According to HSE06 on r2SCAN+rVV10 geometries, 2H-WS$_{2}$ (space group P63/mmc) doped with 2.3×10²¹ cm⁻³ antimony occupying 6.25% of the sulfur sites (bulk layered compound, periodic impurities in the neutral charge state, lattice vectors from r2SCAN+rVV10 before doping, SOC off) (remark: not checked against measurements; its carriers are neither clearly free nor bound) has an energy of the conduction valley at 0.25 of the way from K to H relative to the band edge in the undoped host of 0.125 eV.
According to r2SCAN on r2SCAN+rVV10 geometries, 2H-MoSe$_{2}$ (space group P63/mmc) with W replacing 4.17% of the Mo atoms (6.7×10²⁰ cm⁻³) (bulk layered compound, periodic impurities in the neutral charge state, lattice vectors from r2SCAN+rVV10 before doping, SOC off) (remark: not checked against measurements) has an energy of the conduction valley at 0.25 of the way from K to H relative to the band edge in the undoped host of 0.179 eV, a shift on doping of the conduction valley located 0.25 of the way from K to H relative to the conduction band minimum of 0.003 eV, an energy separation of the K valence valley below the VBM in the pristine host of 0.323 eV and a doping-induced change in the energy separation between the valence band maximum and the valence valley at K of -0.003 eV.